Within optB88-vdW on rev-vdW-DF2 geometries, an ordered monolayer of the alkyne C8H6 (R-C≡CH → RCC* + ½ H2, R = phenyl) on clean Cu(111) single-crystal surface (remark: this kind of calculation missed its lab check) is found to have an optimal packing density among 3.64, 4.55 and 5.21 (lowest energy per molecule) of 4.55 molecules/nm². Within rev-vdW-DF2, an ordered monolayer of the carboxylic acid C13H26O2 (R-COOH → RCOO* + H*, R = dodecyl, H* on a surface anion) on bare m-HfO$_2$($\bar{1}$11) surface (remark: this kind of calculation missed its lab check) is found to have a preferred areal density based on per-molecule energy (2.29 versus 4.58) of 2.29 molecules/nm². Within r²SCAN+rVV10 on rev-vdW-DF2 geometries, an ordered monolayer of the thiol C12H10S (R-SH → RS* + H*, R = biphenyl-4-yl, H* on a surface anion) on bare α-Al2O3(0001) (remark: this kind of calculation missed its lab check) is found to have an optimal packing density among 2.56, 3.41 and 5.11 (lowest energy per molecule) of 3.41 molecules/nm². An ordered monolayer of the carboxylic acid C13H23F3O2 (R-COOH → RCOO* + ½ H2, R = 12,12,12-trifluorododecyl) on clean Ru(0001) single-crystal surface was studied in rev-vdW-DF2 (remark: this kind of calculation missed its lab check), where its optimal packing density among 3.17, 3.97 and 4.54 (lowest energy per molecule) equals 4.54 molecules/nm².